{"compound": "MgCu2In2", "space_group": "#164", "method": "DFT (r2SCAN)", "dNN(Cu–In) [Å]": 2.58, "dNN(Mg–Cu) [Å]": 2.70}
{"compound": "Mg6Bi2AsN", "space_group": "#225", "method": "DFT (r2SCAN)", "dNN(Mg–N) [Å]": 2.13, "dNN(Mg–As) [Å]": 2.56, "dNN(Mg–Bi) [Å]": 3.32}
{"compound": "MgGa2", "space_group": "#55", "method": "DFT (r2SCAN)", "shortest Ga–Ga distance [Å]": 2.54, "dNN(Mg–Ga) [Å]": 2.77}
{"compound": "CoFe(PO4)2", "space_group": "#11", "method": "r2SCAN+U", "dNN(P–O) [Å]": 1.51, "dNN(Co–O) [Å]": 1.85, "dNN(Fe–O) [Å]": 1.92}
{"compound": "C14H14CoN2O4", "space_group": "#2", "method": "r2SCAN+rVV10", "dNN(H–C) [Å]": 1.08, "dNN(C–O) [Å]": 1.26, "dNN(N–C) [Å]": 1.34, "shortest C–C distance [Å]": 1.38, "dNN(Co–O) [Å]": 2.00}
{"compound": "Nb3S4", "space_group": "#12", "method": "DFT (r2SCAN)", "dNN(Nb–S) [Å]": 2.45}
{"compound": "Nb2VFe", "space_group": "P4/mmm", "method": "DFT (r2SCAN)", "dNN(Nb–Fe) [Å]": 2.69, "dNN(Nb–V) [Å]": 2.69}
{"compound": "NbRhPdPt", "space_group": "I-4m2", "method": "DFT (r2SCAN)", "dNN(Nb–Pt) [Å]": 2.77, "dNN(Nb–Rh) [Å]": 2.77, "dNN(Rh–Pd) [Å]": 2.77}
{"compound": "NiB2O4", "space_group": "#15", "method": "r2SCAN+U", "dNN(B–O) [Å]": 1.44, "dNN(Ni–O) [Å]": 2.04}
{"compound": "Sr2NiV11O22", "space_group": "#6", "method": "r2SCAN+U", "dNN(V–O) [Å]": 1.75, "dNN(Ni–O) [Å]": 1.89, "dNN(Sr–O) [Å]": 2.69}
{"compound": "BaAgInBi2", "space_group": "#119", "method": "r2SCAN+rVV10", "dNN(Ag–Bi) [Å]": 3.00, "dNN(In–Bi) [Å]": 3.00, "dNN(Ba–Bi) [Å]": 3.71}
{"compound": "Co3GeSb5", "space_group": "#10", "method": "DFT (r2SCAN)", "dNN(Co–Ge) [Å]": 2.47, "dNN(Co–Sb) [Å]": 2.51}